DFT results

* (CH3)2NNH2(ads) → CH3N(CH2)NH2(ads) + H(ads) on Ir(111) at a CH2CHCH2 precoverage of 2.9 nm⁻², 1.03 nm² cell: rev-vdW-DF2 (remark: this method missed its lab check on clean surfaces' barriers; the layer rearranges into a higher form than its reference, and a lower one may exist) forward barrier E<sub>a</sub>,fwd, referenced to the adsorbed reactant 0.58 eV, transition-state destabilisation relative to the clean surface, both energies referenced to the gas (positive = less stable) 0.58 eV
* α-cristobalite SiO<sub>2</sub>(101) with a single-silanol density of 4.9 nm⁻², reaction O-SiH(NMe2)2* + H2O → O-Si(NMe2)2(OH)* + H2 (co-reactant's ligand exchange; following O-H* + SiH(NMe2)3 → O-SiH(NMe2)2* + HNMe2; the grafted Si is bonded to one O of the surface), calculated in a cell of 1.63 square nanometers: transition-state theory on HSE06-D3(BJ)//r2SCAN+rVV10 with a ωB97M-V cluster correction (remark: r2SCAN+rVV10 missed its lab check on barriers; a higher saddle may lie on the way) log_10 r for barrier crossing from the gas phase (r in s⁻¹ per unoccupied site, p = 1 Torr, T = 100 °C) -14.8, log_10 r for barrier crossing from the gas phase (r in s⁻¹ per unoccupied site, p = 1 Torr, T = 200 °C) -11.4, log_10 r for barrier crossing from the gas phase (r in s⁻¹ per unoccupied site, p = 1 Torr, T = 300 °C) -9.2, log_10 r for barrier crossing from the gas phase (r in s⁻¹ per unoccupied site, p = 1 Torr, T = 400 °C) -7.6, log10 of the rate constant (s⁻¹) for reaction from the adsorbed state at 100 °C -12.4, log10 of the rate constant (s⁻¹) for reaction from the adsorbed state at 200 °C -7.3
* a single Zn adatom on Cu(110): r2SCAN+rVV10 closest Cu separation at the diffusion saddle point (lowest-barrier hop) 2.32 Å, elevation above the unadsorbed surface's outermost atom at the activated state of the easiest hop 1.13 Å, Bader charge in the transition state (TS) of the easiest hop 0.19 e, Hirshfeld spin moment (absolute value) of the diffusing adatom at the top of the lowest hopping barrier 0.00 Bohr magnetons
* gas-phase reaction Pt(CH<sub>3</sub>)<sub>2</sub>(CO)<sub>2</sub> + HCOOH → Pt(HCOO)(CH<sub>3</sub>)(CO)<sub>2</sub> + CH<sub>4</sub>: transition-state theory with Eckart tunneling on PW6B95-D3(BJ)//ωB97X-D3(BJ) (remark: the same calculation in ωB97M-V missed its lab check on rates) log10 rate constant (cm3 molecule-1 s-1, 100 °C, high-P limit) -30.5, log10 rate constant (cm3 molecule-1 s-1, 200 °C, high-P limit) -27.2, log10 rate constant (cm3 molecule-1 s-1, 300 °C, high-P limit) -25.0, log10 rate constant (cm3 molecule-1 s-1, 400 °C, high-P limit) -23.4